Q: What does LDA give for Ag substituting for Mg in T2-MgAl2C2 (P-3m1) (1 in 9) (remark: doubtful)?
A: The total spin magnetic moment of the cell is 0.978 μ_B and the maximum local spin moment is 0.159 μ_B.

Task: estimate the GGA-PBE result for S substituting for Cl in FePCl (Pmn21) (12.5% S).
Answer: total spin magnetic moment of the cell 1 μ_B and maximum local spin moment 0.593 μ_B

Task: estimate the GGA-PBEsol result for a neutral aluminum monovacancy (site 1 of 6) in Al6 As3 P1 Sb2 (Pmm2) (supercell size: 24 atoms) (remark: doubtful).
Answer: total spin magnetic moment of the cell 0.236 μ_B and maximum local spin moment 0.044 μ_B

Q: What does GGA-PBE give for I substituting for Se (site 1 of 4) in Hf3ZrSe8 (P-3m1) (4.17% I) (remark: doubtful)?
A: The total spin magnetic moment of the cell is 0.472 μ_B and the maximum local spin moment is 0.148 μ_B.

Q: What does GGA-PBE give for a neutral Zn vacancy (site 3 of 3) in MgZn3O4 (R3m) (32-atom cell)?
A: The total spin magnetic moment of the cell is 1.925 μ_B and the maximum local spin moment is 0.343 μ_B.

Q: What does RPBE+D3 give for Si substituting for Sb (site 3 of 3) in BiSb3Te6 (Cm) (1 in 9) (remark: doubtful)?
A: The total spin magnetic moment of the cell is 0.001 μ_B and the maximum local spin moment is 0.000 μ_B.

Q: What does r²SCAN give for Pb substituting for Bi in a sheet of BiSbS3 (1 in 4) (remark: doubtful: the moment doesn't fit the electron count, so bands are partly filled on this k-mesh)?
A: The total spin magnetic moment of the cell is 0.778 μ_B and the maximum local spin moment is 0.101 μ_B.

Q: What does mBJ give for zinc at the sodium position in rock-salt NaF (substituted fraction x = 1/16)?
A: The total spin magnetic moment of the cell is 1 μ_B and the maximum local spin moment is 0.495 μ_B.